DFT results

1. low-cristobalite SiO₂ (101) facet terminated by single silanols at 4.9/nm², C atom (in C10H15Sr; bonded to 3 C and Sr; one of 5 alike) of reacted Sr(C5Me5)2 (split into C10H15Sr (on O) and C10H16 (with H from the slab, with no bond to the surface)), surface coverage 0.61 nm⁻²: PBEsol ΔSCF on r2SCAN+rVV10 geometries (remark: not checked against measurements; other products may be lower) core-level C 1s binding-energy shift (relative to C bonded to 3 C and Sr in gaseous Sr(C5Me5)2) -0.27 eV
2. Al₂O₃ (amorphous, bare surface), C atom (in C4H12NSi; bonded to 3 H and Si; one of 2 alike) of reacted SiMe3(NMe2) (split into C4H12NSi (on Al and O) and CH3 (on Al)), surface coverage 0.90 nm⁻²: PBEsol ΔSCF on r2SCAN+rVV10 geometries (remark: not checked against measurements; one small patch, and a learned potential made the glass; other products may be lower) C 1s binding energy shift vs. C bound to 3 H and Si in gas-phase DMATMS 0.50 eV